Calculated properties

[DFT (r2SCAN)] scheelite-type SrMoO4: volumetric mass density = 4.686 g/cm³, average distance from each atom to its closest neighbor = 1.909 Å, unit cell dimension a = 5.411 Å, lattice parameter c = 11.98 Å, ⟨d⟩ from the Sr site to its 8 NNs = 2.598 Å; vs expt.: density 4.662 g/cm³ (scheelite), a = 5.38, c = 11.98 Å (H0_4 type)
[DFT (r2SCAN)] CsAuTe2Se (C2/c): volumetric mass density = 5.825 g/cm³, average distance from each atom to its closest neighbor = 2.820 Å, unit cell dimension a = 6.955 Å, lattice constant b = 13.63 Å, lattice parameter c = 8.283 Å, β angle of the conventional unit cell = 105.3 deg
[DFT (r2SCAN)] Ta4Ru3 (P6/mmm): volumetric mass density = 14.96 g/cm³, average distance from each atom to its closest neighbor = 2.639 Å, unit cell dimension a = 5.146 Å, lattice parameter c = 4.971 Å, ⟨d⟩ from the Ru site to its 12 NNs = 2.775 Å
[DFT (r2SCAN)] Ba5Sb2P2 (Cc): volumetric mass density = 4.927 g/cm³, average distance from each atom to its closest neighbor = 3.153 Å, unit cell dimension a = 17.31 Å, lattice constant b = 8.756 Å, lattice parameter c = 8.828 Å, β angle of the conventional unit cell = 90.70 deg